At the B2GP-PLYP-D3(BJ)//ωB97X-D3(BJ) level, gaseous Ge(vinyl) (name: vinylgermanium) (remark: not checked against measurements) shows a vertical ionization energy of 6.93 eV, an IE_ad of 6.80 eV, an EA (vertical) of 0.84 eV, an adiabatic EA of 0.99 eV and an anion vertical detachment energy of 0.98 eV. At the DFT-r2SCAN level, a Si dangling bond backed by two C and one N near the nitrided SiO2/4H-SiC(11-20) interface (0.6 Å into the 4H-SiC from interface 1, total charge 0, reaction: Si-H → bare Si + H on a nearby anion) (remark: one path at one site in one model; the products have a lower arrangement; the same calculation in HSE06 missed its lab check) shows a reverse energy barrier of 0.66 eV and an energy of reaction (final minus initial state) of 2.19 eV.